Computed values

Within transition-state theory on optB88-vdW//r2SCAN+rVV10, the reaction MeSH → SMe* + H* (by S-H scission, on the surface's metal atoms; MeSH = methanethiol) on clean TiN(100) surface (1.16 nm² cell, gas at 10 Pa) (remark: r2SCAN+rVV10 missed its lab check on sticking probabilities; a structure isn't fully relaxed; assumes that the H is carried off) is found to have a log10(net TOF / s⁻¹) at 150 °C, without competing reactions of 3.2, a log10(net TOF / s⁻¹) at 250 °C, without competing reactions of 2.7, a log10(net TOF / s⁻¹) at 350 °C, without competing reactions of 2.4 and a log10(net TOF / s⁻¹) at 450 °C, without competing reactions of 2.2.
The reaction O-H* + HfCp2Me2 → O-Hf(C5H5)2Me* + CH4 (HfCp2Me2 = bis(cyclopentadienyl)dimethylhafnium) at a full inhibitor layer of (dimethylamino)trimethylsilane (bound by SiMe3(NMe2) + H* → SiC3H9* + C2H7N; 2.5 per nm²), less one molecule per cell, on a-HfO₂ with a surface OH coverage of 6.7 per nm² (1.19 nm² cell, gas at 10 Pa) was studied in transition-state theory on HSE06-D3(BJ)//r2SCAN+rVV10 (remark: not checked against measurements; one patch of a glass that a learned potential made; with estimated vibrations), where its log10(net TOF / s⁻¹) at 150 °C, without competing reactions equals -3.0, its log10(net TOF / s⁻¹) at 250 °C, without competing reactions equals -2.6 and its log10(net TOF / s⁻¹) at 350 °C, without competing reactions equals -2.6.
The reaction C5H7O2* + H* → Hacac at a full inhibitor layer of acetylacetone (enol) (bound by Hacac + NH2* → C5H7O2* + NH3; 3.4 per nm²) on amorphous Si₃N₄ with 4.3×10¹⁴ cm⁻² NH₂ and 4.3×10¹⁴ cm⁻² NH (1.16 nm² cell) was studied in transition-state theory on r2SCAN+rVV10 (remark: this method missed its lab check on layers' densities and losses; a higher saddle may lie on the way; from a constrained structure, not a true saddle; its edge-sharing tetrahedra may be unusually reactive; one patch of a glass that a learned potential made; the loss may only thin the layer; the product isn't quite the equation's; the slab has a lower form; with estimated vibrations), where its log10(net TOF / s⁻¹) at 150 °C, without competing reactions equals -37.4, its log10(net TOF / s⁻¹) at 250 °C, without competing reactions equals -27.7, its log10(net TOF / s⁻¹) at 350 °C, without competing reactions equals -21.1 and its log10(net TOF / s⁻¹) at 450 °C, without competing reactions equals -16.3.
The reaction O-H* + Mo(PhEt)2 → O-Mo(PhEt)(PhEt·H)* (Mo(PhEt)2 = bis(ethylbenzene)molybdenum) at a full inhibitor layer of bis(dimethylamino)dimethylsilane (bound by SiMe2(NMe2)2 + H* → SiC4H12N* + C2H7N; 2.1 per nm²) on a-SiO₂ with a surface OH coverage of 4.1 per nm² (1.45 nm² cell, gas at 10 Pa) was studied in transition-state theory on optB88-vdW//r2SCAN+rVV10 (remark: not checked against measurements; one patch of a glass that a learned potential made; the product can fall back, so it assumes a further step that takes 1 s; the slab has a lower form; with estimated vibrations), where its log10(net TOF / s⁻¹) at 150 °C, without competing reactions equals -20.7, its log10(net TOF / s⁻¹) at 250 °C, without competing reactions equals -19.7 and its log10(net TOF / s⁻¹) at 350 °C, without competing reactions equals -19.1.
The reaction Ru(EtCp)2 → C14H17Ru* + H* (by C-H scission; Ru(EtCp)2 = bis(ethylcyclopentadienyl)ruthenium) at a full inhibitor layer of N,N-dimethylaniline (bound by PhNMe2 → C8H10N* + ½ H2; 1.9 per nm²), less one molecule per cell, on pristine Ru(0001) (1.57 nm² cell, gas at 10 Pa) was studied in transition-state theory on rev-vdW-DF2//r2SCAN+rVV10 (remark: not checked against measurements; assumes that the H is carried off; from a constrained structure, not a true saddle; with estimated vibrations), where its log10(net TOF / s⁻¹) at 150 °C, without competing reactions equals 4.2, its log10(net TOF / s⁻¹) at 250 °C, without competing reactions equals 4.1 and its log10(net TOF / s⁻¹) at 350 °C, without competing reactions equals 4.1.
The reaction Mo(CO)6 → Mo(CO)5* + CO* at a full inhibitor layer of (dimethylamino)trimethylsilane (bound by SiMe3(NMe2) → SiC5H14N* + ½ H2; 2.0 per nm²), less one molecule per cell, on pristine W(110) (1.48 nm² cell, gas at 10 Pa) was studied in transition-state theory on optB88-vdW//r2SCAN+rVV10 (remark: not checked against measurements; an upper limit; other bonds change too; with estimated vibrations), where its log10(net TOF / s⁻¹) at 150 °C, without competing reactions equals 4.2, its log10(net TOF / s⁻¹) at 250 °C, without competing reactions equals 4.2 and its log10(net TOF / s⁻¹) at 350 °C, without competing reactions equals 4.1.
Within transition-state theory on rev-vdW-DF2//r2SCAN+rVV10, the reaction [C6H4N3]* + MoCl5 → Cl* + [C6H4N3]MoCl4 at a full inhibitor layer of benzotriazole (bound by benzotriazole + OH* → C6H4N3* + H2O; 3.6 per nm²), less one molecule per cell, on a-Al₂O₃ with a surface OH coverage of 7.2 per nm² (1.11 nm² cell, gas at 10 Pa) (remark: not checked against measurements; from a constrained structure, not a true saddle; one patch of a glass that a learned potential made; the slab has a lower form; the true top may be higher; with estimated vibrations) is found to have a log10(net TOF / s⁻¹) at 250 °C, without competing reactions of -4.3, a log10(net TOF / s⁻¹) at 400 °C, without competing reactions of -3.8 and a log10(net TOF / s⁻¹) at 550 °C, without competing reactions of -3.4.
The reaction BuPO3H2 → PC4H10O3* + H* (BuPO3H2 = butylphosphonic acid) on a-Ta₂O₅ with a surface OH coverage of 4.7 per nm² (1.27 nm² cell, gas at 10 Pa) was studied in transition-state theory on ωB97M-V//r2SCAN+rVV10 (remark: r2SCAN+rVV10 missed its lab check on sticking probabilities; a higher saddle may lie on the way; no saddle was found; one patch of a glass that a learned potential made; the product can fall back, so it assumes a further step that takes 1 s; the slab has a lower form), where its log10(net TOF / s⁻¹) at 150 °C, without competing reactions equals 4.3, its log10(net TOF / s⁻¹) at 250 °C, without competing reactions equals 4.3, its log10(net TOF / s⁻¹) at 350 °C, without competing reactions equals 3.8 and its log10(net TOF / s⁻¹) at 450 °C, without competing reactions equals 1.2.
Within transition-state theory on optB88-vdW//r2SCAN+rVV10, the reaction EtOH → C2H5O* + H* (by C-H scission; EtOH = ethanol) on bare Cu(111) (0.88 nm² cell, gas at 10 Pa) (remark: r2SCAN+rVV10 missed its lab check on sticking probabilities; assumes that the H is carried off; with estimated vibrations) is found to have a log10(net TOF / s⁻¹) at 150 °C, without competing reactions of -8.1, a log10(net TOF / s⁻¹) at 250 °C, without competing reactions of -6.4, a log10(net TOF / s⁻¹) at 350 °C, without competing reactions of -5.2 and a log10(net TOF / s⁻¹) at 450 °C, without competing reactions of -4.3.
The reaction Ge-H* + BuSH → Ge-SBu* + H2 (BuSH = butanethiol) on Si0.5Ge0.5(100), with OH on each dimer's Si and H on its Ge, on alternate sides of the row (1.22 nm² cell, gas at 10 Pa) was studied in transition-state theory on HSE06-D3(BJ)//r2SCAN+rVV10 (remark: r2SCAN+rVV10 missed its lab check on sticking probabilities; one random arrangement of the alloy; with estimated vibrations), where its log10(net TOF / s⁻¹) at 150 °C, without competing reactions equals -13.1, its log10(net TOF / s⁻¹) at 250 °C, without competing reactions equals -10.8, its log10(net TOF / s⁻¹) at 350 °C, without competing reactions equals -9.2 and its log10(net TOF / s⁻¹) at 450 °C, without competing reactions equals -8.1.
Within transition-state theory on r2SCAN+rVV10, the reaction MoO2Cl2 → MoOCl2* + O* at a full inhibitor layer of butanal (bound by butanal → C4H7O* + ½ H2; 5.9 per nm²) on pristine Mo(110) (1.54 nm² cell, gas at 10 Pa) (remark: not checked against measurements; from a constrained structure, not a true saddle; the adsorbed precursor is ionized, so this holds only at about one per cell; the rate leaves out the wait in a deeper state, so may be far too fast; the top may be a constrained point on the way into the layer; with estimated vibrations) is found to have a log10(net TOF / s⁻¹) at 250 °C, without competing reactions of -6.5, a log10(net TOF / s⁻¹) at 400 °C, without competing reactions of -5.3 and a log10(net TOF / s⁻¹) at 550 °C, without competing reactions of -4.4.